reaction Al(N(CH3)2)(CH3)* → Al(CH3)* + N(CH3)2* on Mo(321)
functional: r2SCAN+rVV10//rev-vdW-DF2
remark: the same calculation in rev-vdW-DF2 missed its lab check
forward barrier Ea,fwd, referenced to the adsorbed reactant: 0.14 eV

dissociation of adsorbed HCHO into adsorbed CH2 and O on Ru(0001) at an EtCp precoverage of 1.9 nm⁻², 1.59 nm² cell
functional: optB88-vdW//rev-vdW-DF2
remark: the same calculation in rev-vdW-DF2 missed its lab check on clean surfaces' barriers
forward barrier Ea,fwd, referenced to the adsorbed reactant: 0.91 eV
reverse barrier height, Eb,rev, from products at infinite separation on the surface: 1.83 eV

ligand detachment step from RhO(hfac)* to RhO* + hfac* at the Rh(211) surface, hfac: hexafluoroacetylacetonate
functional: rev-vdW-DF2
remark: this method missed its lab check; the barrier may be too low, as DFT didn't follow the whole path; the saddle is mainly another motion than the bond's breaking
forward barrier Ea,fwd, referenced to the adsorbed reactant: 0.66 eV

HN(CH3)2(a) → CH3NHCH2(a) + H(a) on the Ir(111) facet
functional: optB88-vdW//rev-vdW-DF2
remark: the same calculation in rev-vdW-DF2 missed its lab check
forward barrier Ea,fwd, referenced to the adsorbed reactant: 0.88 eV
Ea,app (from the gas-phase reactant): -0.70 eV

the reaction SiH3Br* → SiH2Br* + H* on Si-terminated C54-TiSi2(111)
functional: RPBE//rev-vdW-DF2
remark: a pose with a barely broken bond is lower; the saddle is mainly another motion than the bond's breaking; the reactant is unbound in this method, so this means little
forward barrier Ea,fwd, referenced to the adsorbed reactant: 0.33 eV

Ta(HCl)(NH)Cl2* dissociation into Ta(NH)Cl2* + HCl* on the nitrogen-terminated (10-11) surface of ε-TaN
functional: RPBE//rev-vdW-DF2
remark: a reactant or product has no intact minimum
forward barrier Ea,fwd, referenced to the adsorbed reactant: 0.73 eV

the reaction SiHOCH(CH2N(CH3)2)(CH3)* → dmap* + SiH* on Ni/Si-terminated NiSi(111), dmap: 1-dimethylamino-2-propoxide
functional: r2SCAN+rVV10//rev-vdW-DF2
remark: the same calculation in rev-vdW-DF2 missed its lab check; the surface itself rearranges; the saddle has no imaginary mode on a rigid slab; the barrier may be too low, as DFT didn't follow the whole path
forward barrier Ea,fwd, referenced to the adsorbed reactant: 0.01 eV